| formula | system | method | remark | result |
|---|---|---|---|---|
| 4H-SiC | point defect Ptᵢ, 4H polytype, charge +2, atom: Pt with 3 C at 1.84 to 2.15 Å and 4 Si at 2.19 to 2.55 Å, part of the defect | HSE06 ΔSCF on r2SCAN geometries | such values missed their lab check, which had only other elements | core-level Pt 4f binding-energy shift (relative to interstitial Pt at charge 0) 2.02 eV |
| amorphous HfO2 between Pt(111) electrodes | Pt atom (bonded to 1 N at 1.96 Å, 7 Pt at 2.71 to 2.83 Å and 1 Hf at 3.50 Å; bonded to the added N; in the electrode's outer plane) at interstitial N (0.9 Å outside the electrode's outer plane) in a stack | PBEsol ΔSCF on r2SCAN geometries | atoms' shifts narrowly missed their lab check; one small model of the interface; the stack has a lower, rebuilt form | core-level Pt 4f binding-energy shift (relative to the same atom without the defect) 0.67 eV; initial-state part of the Pt 4f shift (relative to the same atom without the defect) 0.51 eV; final-state (screening) part of the Pt 4f shift (relative to the same atom without the defect) 0.16 eV |